Compound & Symmetry & System & Method & Remark & Ionization potential (IP) [eV] & measured \\
\hline
Sr₂RuCuO₆ (100) & I4/m, #87 & 5.2 Å thick & PBEsol & - & 4.86 & - \\
Sr2CuO2Br & R-3m & (11-20) surface, 8.0 Å film & PBEsol+U+D3 & - & 3.37 & - \\
Ag₂HgGeS₂Se₂ (110) & Fmm2, #42 & 14.4 Å thick & r2SCAN & - & 6.15 & - \\
ordered MoTe₀.₂₅Se₀.₅S₁.₂₅ & - & 2D form & sX-LDA & doubtful & 5.83 & - \\
Bi₃SbGa₂Te₉ & Cm, #8 & 2D form, 1L & HSE06 & doubtful & 5.27 & - \\
silver(I) chloride (AgCl) & R3m, #160 & (11-20) face, 4.2 Å thick & HSE12 & - & 7.07 & AgCl (Fm-3m): ionisation energy 6 eV (photoemission threshold) \\
Rb2NiBr4Cl2 & I4/mmm & (101) surface, 17.3 Å film & PBEsol & - & 5.88 & - \\
CaZnPH & P63mc & (11-20) surface, 4.0 Å film & HISS & - & 5.34 & - \\
La2NBi & P4/nmm & (100) surface, 4.8 Å film & r2SCAN+SOC & - & 2.99 & - \\
Ga3Al2P5 & Imm2 & (100) surface, 7.7 Å film & PBEsol & - & 5.54 & - \\
Pd2TeSe6 & P-31m & (11-20) surface, 13.4 Å film & r2SCAN+D3(BJ)-ATM & - & 5.17 & - \\
TlFeBr₄ (001) & Pnna, #52 & 5.1 Å thick & PBEsol & not the ground state & 6.49 & - \\
Ag₂HfCl₆ & - & 2D form & PBEsol & - & 6.67 & - \\
K₂CdO₂ (010) & Pbcn, #60 & 12.3 Å thick & PBEsol & - & 3.53 & - \\
K2LiGaAs2 & Cmce & (110) surface, 9.6 Å film & PBEsol & - & 3.33 & - \\
tantalum mononitride (TaN) & I4₁md, #109 & (110) face, 17.4 Å thick & PBEsol & - & 3.19 & - \\
NiSiO3 & C2/c & (001) surface, 9.7 Å film & BEEF-vdW & doubtful: the cells may differ in a second way, such as a distortion that only some of them made, so their differences needn't come from the stated change & 6.47 & - \\
ordered Mg₀.₅Cd₀.₅I₂ & P2/m, #10 & 2D form, 1L & HSE06+D3 & - & 6.98 & - \\
MgPb₄S₂Se₃ (11-20) & R3m, #160 & 4.2 Å thick & r2SCAN & doubtful: the cells may differ in a second way, such as a distortion that only some of them made, so their differences needn't come from the stated change & 5.22 & - \\
Cu₂ZrS₃ & P2₁/m, #11 & 2D form, 1L & HISS & - & 6.29 & - \\
sodium antimony disulfide (NaSbS₂) & - & (001)-oriented slab, t ≈ 11 Å, outermost Na atoms replaced with Ag & HSE06 & - & 5.45 & - \\
Ge2Sb2SeTe4 & Cm & (010) surface, 11.8 Å film & HSEsol & - & 4.99 & - \\
BaZrO3 & R-3c & (11-20) surface, 11.8 Å film & HISS & - & 7.43 & - \\
titanium dibromide (TiBr₂) & - & vanadium dopant on a Ti site in a sheet, 8.33% V doping & PBEsol & - & 4.17 & - \\